Calculated properties

Calculations on monoclinic Al11Ti5 [#12] with r2SCAN meta-GGA yield a net magnetic moment of 0.00 μB/atom.

With r2SCAN meta-GGA, we obtain for TmPt9Bi2 [P-3m1] (remark: 4f moments left out) a net magnetic moment of 0.00 μB/atom.